Calculations on mercury replacing gold (next to 2 Au, 3 In and 4 Sb) in Au4In3Sb (#25) (x_Hg = 25%) with PBEsol yield a mean density of states in a window of roughly ±0.4 eV centred on EF of 0.360 states/eV per atom.